Simulation summary

1. NbW₂MoS₈ (P6̄m2): rVV10 cell volume per atom 18.9 Å³/atom
2. Mg4TeO7 (F-43m): MACE-MPA-0 (machine-learned potential) polycrystalline longitudinal sound velocity 6.812 km s⁻¹, shear sound speed (polycrystalline) 3.413 km s⁻¹, Debye characteristic temperature from elastic data 476.8 K
3. HfVMo₂N₄ (Pmm2): rSCAN N(E) within ~0.2 eV of E_F 0.311 states/eV per atom
4. HfZrSe4 (R-3m): DFT (PBEsol) heat of formation -1.07 eV/atom